compound  symmetry  system  theory  remark  IP [eV]
RaMg2S3  Immm  (010) surface, 10.4 Å film  DFT (r2SCAN)  -  5.05
triclinic CaNbO4  P-1  (110) surface, 7.5-Å-thick slab  DFT-PBEsol  -  5.86
rhombohedral NbS2H  R3m  2D form, 4L  DFT (LDA)  doubtful  6.28
RaBe2P2  I4/mmm  (100) surface, 11.3 Å film  hybrid DFT (HSE06)  -  4.17